rutile TiO2 [P42/mnm], Tc on Ti's site, charge 0, spin 3/2, about D2h symmetry, nucleus: Tc with 6 O at 1.99 to 2.00 Å, part of the defect and with the most spin; HSE (remark: not checked against measurements); quadrupole coupling constant CQ of ⁹⁹Tc -7.31 MHz; EFG asymmetry parameter η 0.78
a Si dangling bond (backed by two Si and one Ge) near the interface of SiO2 on Si0.5Ge0.5(001) strained to Si, 0.8 Å into the Si0.5Ge0.5 from interface 2, total charge 0, reaction: Si-H + HF → Si-F + H2; r²SCAN (remark: one path at one site in one model; not checked against measurements); activation energy for the reverse reaction, Ea,r 1.74 eV